DFT results

With PBEsol, we obtain for Fe2Mn3Pt (P-3m1, no. 164) (-2.4% biaxial strain in the (0001) plane) (remark: doubtful) an energy relative to the unstrained cell of 22.17 meV/atom. With HSE06, we obtain for SrCuMnGe2 (I-4m2, no. 119) (+3% uniaxial strain along [001], other dimensions held) (remark: doubtful) an energy relative to the unstrained cell of 5.860 meV/atom and a uniaxial stress, positive in tension of 3.033 GPa. Calculations on Ba2SnTe3 (C2/c, no. 15) (+0.75% biaxial strain in the (001) plane) with MACE-MPA-0 (machine-learned potential) yield an energy relative to the unstrained cell of 0.778 meV/atom and a mean in-plane stress, positive in tension of 0.400 GPa. With rVV10, we obtain for OsO2F4 (P6_1, no. 169) (+1.5% biaxial strain in the (0001) plane, other dimensions held) an energy relative to the unstrained cell of 0.818 meV/atom and a mean in-plane stress, positive in tension of 0.580 GPa.